Simulation summary

r2SCAN+rVV10 run on H2S/hexagonal La2O3(0001) (clean), adsorbed as the whole molecule, 0.83 per square nanometre (remark: at best metastable, as a reacted form is lower in r2SCAN+rVV10) finished: minimum S-La distance between adsorbate S and surface La = 3.30 angstrom, length of the shortest S-H···O H-bond, measured from the adsorbate H atom to the acceptor = 2.07 angstrom, largest S-H bond length change upon adsorption = 0.023 angstrom